First-principles data

[GGA-PBE] SrCa₂F₆ (space group P-3m1, trigonal), biaxially strained by -3.6% in the (0001) plane: atomic volume = 14 Å^3/atom